First-principles data

MACE-MPA-0 (machine-learned potential) run on Ba4IrS6 in R-3c, No. 167 finished: bulk elastic modulus = 36 GPa
SevenNet-0 (machine-learned potential) run on MgCd2Zn6 in C2/m, No. 12 (remark: without LO-TO splitting) finished: highest optical phonon frequency at Γ = 206 1/cm
PBEsol run on Mn2Co3NiAu2N in Fmm2, No. 42, -0.75% equibiaxial strain in (001) finished: magnetization M = 1.10 μB per atom
r2SCAN run on Ta3NbO6 in P-1, No. 2, -2.4% [100] uniaxial strain (remark: doubtful) finished: effective mass of electrons = 2.17 m0
PET-OMAD-S (machine-learned potential) run on Sn2ZrS4Se2 in C2/m, No. 12 (remark: doubtful: it includes the strain energy of another functional's geometry) finished: enthalpy of formation = -0.71 eV/atom
WC run on AlBN2 in P-4m2, No. 115, +1.5% equibiaxial strain in (110) finished: calculated Eg^dir = 3.031 eV
r2SCAN+D4+SOC run on Cs2NaNF6 in Fm-3m finished: calculated band gap = 3.19 eV
r2SCAN run on ZrV2S4 in Cm, No. 8, fixed ZrV2Se4 cell finished: average nearest-neighbour interatomic distance = 2.557 Å, average distance from the S site to its first coordination shell = 2.629 Å
r2SCAN run on Ta2IrAl3 in P63/mmc, No. 194, under 16 GPa pressure finished: near-Fermi-level density of states (DOS, window half-width ≈ 0.4 eV) = 0.458 states/eV per atom
r2SCAN+D3(BJ) run on In4Ga2Se5S in P3m1, -2.4% uniaxial strain along [1-100] finished: effective mass of electrons = 0.14 m0
OFR2 run on Nb2B3 in Cmcm, No. 63 (remark: doubtful: it includes the strain energy of another functional's geometry) finished: enthalpy of formation = -0.79 eV/atom
HSE06 run on Co5AlCu in I4mm, No. 107 finished: calculated band gap = 0.00 eV
MACE-MPA-0 (machine-learned potential) run on CoRu3Cu4 in P4mm, No. 99 finished: enthalpy of formation = 0.17 eV/atom
PBE+U run on Ag6NiO4 in P63mc, No. 186 finished: largest on-site spin moment = 1.950 μ_B
r2SCAN run on FeCo5Al4 in P4/mmm, No. 123, under 10 GPa pressure finished: near-Fermi-level density of states (DOS, window half-width ≈ 0.2 eV) = 0.249 states/eV per atom, DOS spin polarization near EF = 50.93 %, largest on-site spin moment = 2.959 μ_B
HSE06 run on RbIn2TiCl6 in R3, +1.5% biaxial strain in the (0001) plane, other dimensions held (remark: doubtful: the run may have ended in a false, metastable or unconverged electronic or spin state) finished: largest on-site spin moment = 0.928 μ_B
r2SCAN+rVV10 run on Sb4SSe3Te2 in R3m, No. 160, -3% biaxial strain parallel to (0001), zero out-of-plane strain (remark: doubtful: the gap is so narrow that the bands may be inverted) finished: effective mass of electrons = 0.22 m0
MACE-MPA-0 (machine-learned potential) run on Co5Pt4Ni in P3m1, No. 156 finished: isotropic shear modulus μ (Hill approximation) = 71.67 GPa, VRH Young's modulus = 193.8 GPa, single-crystal elastic constant C11 = 380.1 GPa, single-crystal elastic constant C12 = 174.6 GPa, single-crystal elastic constant C13 = 135.9 GPa, single-crystal elastic constant C33 = 327.4 GPa
LDA run on PtTiGeSi in P4mm finished: volume = 14.8 Å³/atom
r2SCAN run on Ba2IrPtSe6 in Fm-3m, No. 225 finished: volume = 25.7 Å³/atom
HSE06 run on BaSrFe2O6 in P4/mmm, spins parallel finished: largest on-site spin moment = 3.701 μ_B
PET-OMat-S (machine-learned potential) run on PbTe2 in Pa-3, No. 205 finished: isotropic shear modulus μ (Hill approximation) = 6.02 GPa, VRH Young's modulus = 16.90 GPa, single-crystal elastic constant C11 = 40.18 GPa, single-crystal elastic constant C12 = 24.04 GPa, single-crystal elastic constant C44 = 4.94 GPa, ν_VRH = 0.404
r2SCAN+rVV10+SOC run on K2UO4 in I4/mmm, No. 139, +3% biaxial strain parallel to (100), zero out-of-plane strain finished: elastic strain energy = 15.35 meV/atom, mean in-plane stress σ∥ (positive = tensile) = 4.236 GPa
rVV10 run on NbRh2Fe in P4/mmm, No. 123 finished: enthalpy of formation = -0.21 eV/atom
HSE06 run on Mo2TaNbAs6 in Cm, No. 8, under 12 GPa pressure finished: calculated band gap = 0.00 eV
PBEsol run on RuIrCo in P3m1, No. 156 finished: near-Fermi-level density of states (DOS, window half-width ≈ 0.2 eV) = 1.057 states/eV per atom, DOS spin polarization near EF = -0.18 %, largest on-site spin moment = 1.535 μ_B
r2SCAN run on LiNbO3-type ZnGeO3 in R3c, No. 161 finished: calculated band gap = 2.38 eV
PBEsol run on BaCaMn4Bi4 in Pm, No. 6 (remark: not the ground state) finished: volume = 25.2 Å³/atom
AM05 run on W2Ga3 in P-1, No. 2 finished: near-Fermi-level density of states (DOS, window half-width ≈ 0.2 eV) = 0.488 states/eV per atom
HSE06 run on NbRuCu4 in F-43m, No. 216 finished: calculated band gap = 0.00 eV
r2SCAN+rVV10 run on C22H24Se4 in P-1, No. 2 finished: hole effective mass mh* harmonically averaged over directions = 1.870 m0
r2SCAN run on CoGaAl2 in Cmcm finished: near-Fermi-level density of states (DOS, window half-width ≈ 0.2 eV) = 0.364 states/eV per atom, isotropic shear modulus μ (Hill approximation) = 61.19 GPa, VRH Young's modulus = 157.2 GPa, ν_VRH = 0.284, longitudinal wave speed cL in a polycrystal = 6.080 km s⁻¹, transverse acoustic velocity vT in polycrystalline form = 3.338 km s⁻¹